Computed values

Zr2CoNi (Fm-3m, no. 225); DFT (r2SCAN); calculated density: 7.58 g/cm^3; signed distance to the hull of all other phases (positive above): 85 meV atom⁻¹; crystal binding energy relative to isolated atoms: 5.49 eV/atom; density of states at the Fermi level: 0.79 per eV per atom